crystal & space group & case & method & remark & result \\
\hline
Pd5SnSe & P4/mmm & - & r2SCAN+rVV10 & - & DOS near EF (about ±0.4 eV) 0.535 states/eV per atom \\
YB6 & Pm-3m & In_Y center, 1 in 8 & HSE & - & DOS near EF (about ±0.4 eV) 0.096 states/eV per atom \\
YNb2Fe2 & I4/mmm & - & r2SCAN+rVV10 & - & DOS near EF (about ±0.4 eV) 0.677 states/eV per atom \\
Ca3Mg2Ag & P4/mmm & neutral Ca vacancy (13-fold site), 24-atom cell & OFR2 & - & DOS near EF (about ±0.4 eV) 0.749 states/eV per atom \\
MgCu2Zn10 & P-1 & - & GGA-PBEsol & - & DOS near EF (about ±0.4 eV) 0.278 states/eV per atom \\
HfPtSi & P2_1/m & neutral Pt_i center, 36-atom cell & HISS & - & DOS near EF (about ±0.4 eV) 0.220 states/eV per atom \\
cubic BaNbO3 & - & Cs_Ba center, 1 in 8 & HSE & - & DOS near EF (about ±0.4 eV) 0.228 states/eV per atom \\
BaIrGa2 & P6_3/mmc & Pb_Ga center, 1 in 16 & GGA-PBEsol & - & DOS near EF (about ±0.4 eV) 0.666 states/eV per atom \\
Ti3Ta4NbC4 & P3m1 & Sc_Ti center (site 1 of 3), 8.33% Sc & HSE & - & DOS near EF (about ±0.4 eV) 0.448 states/eV per atom \\
NiCuSn4 & P4/mmm & Al substituting for Sn, 1 in 16 & HSE & - & DOS near EF (about ±0.4 eV) 0.316 states/eV per atom \\
Pd5ZnP & P4/mmm & As_P center, 1 in 4 & AM05 & - & DOS near EF (about ±0.4 eV) 0.498 states/eV per atom \\
LaTa2Ir2 & I4/mmm & Co substituting for Ir, 1 in 10 & r²SCAN & - & DOS near EF (about ±0.4 eV) 0.590 states/eV per atom \\
Ge2Si3C5 & P1 & In substituting for Ge (next to 1 C), 1 in 8 & GFN1-xTB (tight binding) & - & DOS near EF (about ±0.4 eV) 0.104 states/eV per atom \\
BaLaPd2Sb2 & P-3m1 & - & r2SCAN+SOC & doubtful & DOS near EF (about ±0.4 eV) 0.402 states/eV per atom \\
TaPd9Ga2 & P4/mmm & neutral Pd_Ga center, 48-atom cell & r2SCAN+SOC & - & DOS near EF (about ±0.4 eV) 0.538 states/eV per atom \\
α-Pt2Si & - & - & HSE & - & DOS near EF (about ±0.4 eV) 0.220 states/eV per atom \\
Ta3WMo8 & P1 & vanadium incorporated on the Mo sublattice (site 1 of 8), 1 in 16 & rev-vdW-DF2 & - & DOS near EF (about ±0.4 eV) 0.524 states/eV per atom \\
YNb17C9 & R3m & - & r2SCAN+SOC & - & DOS near EF (about ±0.4 eV) 0.474 states/eV per atom \\
TiIrO4 & Pmn2_1 & neutral V_O center (next to 2 Ir and 1 Ti), 48-atom cell & GGA-PBEsol & doubtful: the average over energy may be far from the value at the Fermi level itself, and can even change the other way & DOS near EF (about ±0.4 eV) 0.325 states/eV per atom \\
MnPd6Bi & P4/mmm & neutral V_Bi center, 32-atom cell & HSE & - & DOS near EF (about ±0.4 eV) 0.463 states/eV per atom; spin polarization around the Fermi energy -29.23 %; total spin moment per cell 21.3 μ_B; maximum local spin moment 4.514 μ_B \\
Nb3Mo3PtAl & R3 & Zn_Al center, 1 in 4 & r2SCAN+SOC & - & DOS near EF (about ±0.4 eV) 0.997 states/eV per atom \\
In9Ga2Sn & Pmmm & neutral V_In center (site 6 of 6), 24-atom cell & r²SCAN & - & DOS near EF (about ±0.4 eV) 0.438 states/eV per atom \\
Sr5InGa5 & P-6m2 & neutral V_Sr center (14-fold site), 33-atom cell & GGA-PBEsol & - & DOS near EF (about ±0.4 eV) 0.607 states/eV per atom \\
Y4Au3Al & Pmm2 & neutral Y vacancy (next to 4 Al and 3 Au), 32-atom cell & GGA-PBEsol & - & DOS near EF (about ±0.4 eV) 0.818 states/eV per atom \\
alpha′-CoFe & - & Ge_Fe center, 1 in 16 & r²SCAN & - & DOS near EF (about ±0.4 eV) 0.400 states/eV per atom; spin polarization around the Fermi energy -34.97 %; total spin moment per cell 73.63 μ_B; maximum local spin moment 3.114 μ_B \\
L12 YTl3 & - & neutral Y_Tl center, 32-atom cell & r²SCAN & - & DOS near EF (about ±0.4 eV) 0.489 states/eV per atom \\
Hf3Ge2 & P4/mbm & Pd substituting for Ge, 1 in 12 & HSE & - & DOS near EF (about ±0.4 eV) 0.532 states/eV per atom \\
Zn5S3Se2 & Immm & - & GGA-PBEsol & - & DOS near EF (about ±0.4 eV) 0.239 states/eV per atom \\
TiAl3 & I4/mmm & - & MS-B86bl & - & DOS near EF (about ±0.4 eV) 0.371 states/eV per atom \\
Cu3Zn & Pm-3m & - & r²SCAN & - & DOS near EF (about ±0.4 eV) 0.270 states/eV per atom \\
LaRu2Sb2 & P4/nmm & neutral La vacancy, 30-atom cell & HSE12s & - & DOS near EF (about ±0.4 eV) 0.483 states/eV per atom \\
Rh5Pt2 & I4/mmm & - & HSE & - & DOS near EF (about ±0.4 eV) 0.982 states/eV per atom \\